DFT results

Cu2CaNaP2 (P63/mmc) by r2SCAN meta-GGA => elastic shear modulus 34 GPa, Young's modulus 85 GPa
Ni2TiMgSi2 (P21/m) by r2SCAN meta-GGA => elastic shear modulus 77 GPa, Young's modulus 197 GPa
IrCoO4 (P-421m) by DFT (PBE) => elastic shear modulus 99 GPa, Young's modulus 261 GPa
α-cristobalite BeF2 (P41212) by r2SCAN meta-GGA => elastic shear modulus 23.4 GPa, Young's modulus 38 GPa
W2Nb2K3O12 (P-4m2) by DFT (PBE) => elastic shear modulus 97 GPa, Young's modulus 240 GPa
AuCu3-type In3Y (Pm-3m) by r2SCAN meta-GGA => elastic shear modulus 26 GPa, Young's modulus 68 GPa
ReOCl3 (P42/mnm) by r2SCAN+rVV10 => elastic shear modulus 23 GPa, Young's modulus 56 GPa
TiO (Pm-3m) by DFT (PBE) => elastic shear modulus 47 GPa, Young's modulus 131 GPa
LuSbO4 (C2/c) by r2SCAN meta-GGA => elastic shear modulus 86 GPa, Young's modulus 220 GPa
NiKAsO4 (R-3) by r2SCAN+rVV10 => elastic shear modulus 31 GPa, Young's modulus 81 GPa
B2 ScMg (Pm-3m), no spin by r2SCAN meta-GGA => elastic shear modulus 33 GPa, Young's modulus 82 GPa
MoCr2O6 (P42/mnm) by r2SCAN+U => elastic shear modulus 109.3 GPa, Young's modulus 282 GPa
MgCu2Br4 (I-42m) by r2SCAN+rVV10 => elastic shear modulus 10 GPa, Young's modulus 26 GPa
Ga2Y (P6/mmm) by DFT (PBE) => elastic shear modulus 51.7 GPa, Young's modulus 126 GPa
Na3SbS3 (R3c) by DFT (PBE) => elastic shear modulus 9 GPa, Young's modulus 23 GPa
TaN (P-62m) by r2SCAN meta-GGA => elastic shear modulus 199.2 GPa, Young's modulus 497 GPa; vs measured: Young's modulus = 575.65 GPa (ε, 293 K)
ScCu4Be (P63mc) by r2SCAN meta-GGA => elastic shear modulus 63 GPa, Young's modulus 164 GPa
GaPdIrMg (F-43m) by r2SCAN meta-GGA => elastic shear modulus 33 GPa, Young's modulus 92 GPa
ilmenite-type LiAsO3 (R-3) by r2SCAN meta-GGA => elastic shear modulus 53 GPa, Young's modulus 137 GPa
BeNi4Sc (P6/mmm) by r2SCAN meta-GGA => elastic shear modulus 80 GPa, Young's modulus 207 GPa
CaB4 (P4/mbm) by DFT (PBE) => elastic shear modulus 113 GPa, Young's modulus 269 GPa
NiVB (Cmcm) by DFT (PBE) => elastic shear modulus 150.7 GPa, Young's modulus 374 GPa
Ca3GeN (Pm-3m) by DFT (PBE) => elastic shear modulus 36 GPa, Young's modulus 89 GPa
Ni2CaAs2 (P4/nmm) by r2SCAN meta-GGA => elastic shear modulus 41 GPa, Young's modulus 108 GPa
CaAs (P-62m) by r2SCAN meta-GGA => elastic shear modulus 32 GPa, Young's modulus 80 GPa
Al4RhLaSi2 (P4/mmm) by r2SCAN meta-GGA => elastic shear modulus 57 GPa, Young's modulus 144 GPa
Ca2PI (R-3m) by r2SCAN+rVV10 => elastic shear modulus 25 GPa, Young's modulus 62 GPa
HfAg2Cl6 (P-31c) by r2SCAN+rVV10 => elastic shear modulus 9 GPa, Young's modulus 26 GPa
SnGdGe (Cmcm) by r2SCAN meta-GGA => elastic shear modulus 43 GPa, Young's modulus 107 GPa
Rh2Te3 (Pbcn) by DFT (PBE) => elastic shear modulus 45.3 GPa, Young's modulus 119 GPa
SnBaF6 (R-3) by r2SCAN meta-GGA => elastic shear modulus 26 GPa, Young's modulus 65 GPa
Nb2TiO3 (P4/mmm) by r2SCAN+U => elastic shear modulus 146 GPa, Young's modulus 367 GPa